| formula | symmetry | system | method | remark | result |
|---|---|---|---|---|---|
| Cd₂Mg₃Se₆Zn | P3m1, No. 156 | - | MACE-MPA-0+D3(BJ) (machine-learned potential) | - | volume 26 Å³ per atom |
| In2Ga2B4AsP7 | P1 | P1 order with 17% unlike pairs | DFT-r2SCAN | doubtful: a label or description may not fit the structure that was computed | energy difference ΔE with respect to the P1 arrangement having 32% dissimilar-atom pairs 5.738 meV/atom |